Computed values

| formula | symmetry | system | method | remark | result | lab value |
|---|---|---|---|---|---|---|
| CaLaAl2Si2 | P-3m1 | Na substituting for Ca, 1 in 4 | r2SCAN | - | electronic density of states near the Fermi level (within about 0.4 eV) 0.410 states/eV per atom | - |
| K2HgTe2 | Ibam | Sb substituting for Te, 1 in 12 | HSE06 | - | cell parameter a 7.389 Å; lattice parameter b 14.33 Å; cell length c 7.448 Å; mean dopant-site bond length (CN = 2) 2.785 Å; relative change in volume per atom 0.225 % | - |
| Ga5AlAs3Sb3 | #156 | Al_Sb^× center (next to 1 Al and 3 Ga), 48-atom host supercell, chemical potentials taken from the elemental phases | r2SCAN+SOC | doubtful: it includes the strain energy of another functional's geometry | formation energy E_f 1.4 eV | - |
| La4YGa5 | #123 | - | PET-MAD-S 1.6 (machine-learned potential) | doubtful: it relaxed to a cell whose proportions differ from the given one's by over 8% | Hill shear modulus 16.15 GPa; E_Hill 43.18 GPa; C11 59.50 GPa; C12 29.20 GPa; C13 55.54 GPa; C33 79.99 GPa | - |
| CoCu8 | #139 | (001) slab, 5.3-Å-thick slab | r2SCAN | - | surface energy per unit area 1.8 J/m^2 | - |
| Sr2Au4AlSn3 | #115 | Ba_Sr center, 1/6 substitution | PBEsol | - | cell parameter a 4.586 Å; cell length c 11.26 Å; mean dopant-site bond length (CN = 16) 3.590 Å; relative change in volume per atom 0.837 % | - |
| Ta3S4 | #176 | - | PET-OMat-S (machine-learned potential) | - | formation energy from the elements -1.0 eV/atom | - |
| Ga2Al4AsSb5 | C2 | neutral Sb vacancy (site 1 of 5), 36-atom cell | r2SCAN+D3(BJ)-ATM | doubtful: the moment doesn't fit the electron count, so bands are partly filled on this k-mesh | net spin magnetisation per cell 0.833 μ_B; largest local magnetic moment (spin contribution) 0.100 μ_B | - |
| KAuSe | #63 | (010) slab, 8.1-Å-thick slab | PBEsol | - | E_vac − E_CBM 2.5 eV | - |
| ZnB2C8N8 | - | V_C^× center (site 2 of 2) in a sheet, periodic cell with 19 atoms | HSE06 | doubtful: two programs disagree under PBEsol | mean outward relaxation of the nearest neighbours around the defect -1.026 Å; largest atomic shift in the host crystal 1.086 Å | - |
| Ir4CoAl5 | #123 | (101) slab, 11.6-Å-thick slab | LDA | - | electronic density of states near the Fermi level (within about 0.2 eV) 0.398 states/eV per atom; largest local magnetic moment (spin contribution) 0.001 μ_B | - |
| GeSSe | #14 | - | rev-vdW-DF2 | - | cell volume per atom 26 Å^3/atom | - |
| CoAl2F9 | #164 | V_Al^× center, periodic cell with 36 atoms | PBEsol | - | electronic density of states near the Fermi level (within about 0.4 eV) 0.486 states/eV per atom; spin polarization near EF -11.23 %; net spin magnetisation per cell 13.05 μ_B; largest local magnetic moment (spin contribution) 3.066 μ_B | - |
| ScHfCo2 | #123 | (110) slab, 6.6-Å-thick slab | PBEsol | - | work function Φ 4.1 eV | - |
| Ta2Ru3IrAl2 | #99 | - | mBEEF | doubtful: it includes the strain energy of another functional's geometry | formation energy from the elements -0.8 eV/atom | - |
| HfTiSi | #62 | Ti_i^× center, 24-atom host supercell, chemical potentials taken from the elemental phases | TPSS | doubtful: it includes the strain energy of another functional's geometry | formation energy E_f 4.4 eV | - |
| Ti3ZnC2 | #194 | Hf_Ti center (3-fold site), 1/24 substitution | PBEsol | - | ΔE_sub 0.2 eV | - |
| MgSc2Pt2 | #127 | - | r2SCAN | - | electronic density of states near the Fermi level (within about 0.4 eV) 0.693 states/eV per atom | - |
| AgInTeS | #24 | - | PBEsol | doubtful: the gap is so narrow that the bands may be inverted | mh* (harmonic average over directions) 0.118 mₑ | - |
| ZnCP2 | #122 | - | r2SCAN | - | mh* (harmonic average over directions) 0.379 mₑ | - |
| Sb4SiSe8 | F-43m | - | PBEsol+D3 | - | cell volume per atom 28 Å^3/atom | - |
| D022 NbAl3 | - | Sn_Al center (site 1 of 2), 1/27 substitution | PBEsol | - | electronic density of states near the Fermi level (within about 0.4 eV) 0.188 states/eV per atom | - |
| NbIr | #123 | Ni_Nb center, 1/16 substitution | r2SCAN+rVV10 | - | electronic density of states near the Fermi level (within about 0.4 eV) 0.715 states/eV per atom | - |
| HfTaGaC | P-3m1 | (10-10) surface, 13.7 Å film | HSE06 | - | calculated band gap Eg 0.0 eV | - |
| MgFeRhPt | #216 | - | PBEsol+DMFT | - | highest long-lived on-site d-electron moment in the paramagnetic (PM) phase 2.938 μ_B; maximum instantaneous local moment of a d shell 3.061 μ_B | - |
| La2Rh4InSn3 | #115 | - | PBEsol | - | electronic density of states near the Fermi level (within about 0.4 eV) 0.704 states/eV per atom | - |
| bixbyite Sc2O3 | - | Lu_Sc center (site 1 of 2), 1/16 substitution | r2SCAN | - | calculated widest gap in the density of states around EF 4.356 eV; calculated energy separation between the highest filled and lowest empty states 4.356 eV | undoped Sc2O3 (Ia-3): band gap 5.7 eV |
| ordered Hf0.5Ti0.5Si | #5 | - | OFR2 | - | calculated band gap Eg 0.0 eV | - |
| Cd3Hg2ZnTe6 | P1 | Bi substituting for Te (site 6 of 6), 1 in 18 | r2SCAN+rVV10 | - | ΔE_sub 2.0 eV | - |
| Mg3GaSn4 | #47 | - | SCAN+rVV10 | - | electronic density of states near the Fermi level (within about 0.4 eV) 0.414 states/eV per atom | - |
| Zr3Au3Cu2 | #189 | Hf_Zr center, 1/9 substitution | HSE06 | - | ΔE_sub 0.1 eV | - |
| monoclinic AlNbO4 | #12 | Cd_Nb center, 1/6 substitution | r2SCAN+D3(BJ)-ATM | - | calculated widest gap in the density of states around EF 2.559 eV; calculated energy separation between the highest filled and lowest empty states 0.024 eV | - |